First-principles data

With r2SCAN meta-GGA, we obtain for tin dissolved at low concentration in GeTa3 in P4_2/n a Ge-site substitutional solution enthalpy of Sn of 0.66 eV, a ΔH_sol(Sn on Ge site) at saturation of 1.00 eV, a misfit volume of substitutional tin on the germanium sublattice of 7.8 Å^3 and a Sn_Ge–vacancy binding energy of 0.62 eV.